Computed values

compound; symmetry; system; functional; remark; classical barrier for electron capture at charge state -1 (configuration-coordinate diagram) [eV]; Marcus activation energy for electron capture by the defect in charge state -1 [eV]
beta-gallium(III) oxide; C2/m, monoclinic; Li–vacancy defect pair (Li_Ga–V_O), CN(O site) = 3 Ga at 1.91 Å on average, CN(Ga site) = 6 O at 2.00 Å on average, total moment 1 μ_B in the -1 charge state and 0 μ_B in the -2 charge state, using the metastable structure of the -2 charge state; HISS; "one charge is never the lowest (negative U); one vibration describes it poorly; such barriers missed their lab check, and real ones can be far lower"; 0.06; 0.07